compound & space group & theory & lowest optical phonon at the zone centre (negative if imaginary) [cm⁻¹] & mean lattice thermal conductivity at 300 K [W/(m K)] & mean lattice thermal conductivity at 300 K with a single isotope of each element [W/(m K)] \\
\hline
orthorhombic CdMgSeTe & I2$_{1}$2$_{1}$2$_{1}$, no. 24 & PET-MAD-S 1.6+D3(BJ) (machine-learned potential) & 47.49 & 4.458 & 4.565 \\